crystal, symmetry, case, functional, result
SrHfMo2P6, No. 28, -, DFT-PBEsol, enthalpy of formation -0.70 eV atom⁻¹
Ga5AlP5As, Cm, "+1% biaxial strain in the (001) plane, other dimensions held", HSE06@PBE, computed electronic band gap 1.17 eV
MnP-type FeAs, -, "[001], [100] shear strain component = +2.4%", DFT-PBE, total magnetic moment per atom 0.00 Bohr magnetons per atom
Bi2TiAlO6, P4/mmm, -, CHGNet 0.3.0 (machine-learned potential), atomic volume 11.7 A^3/atom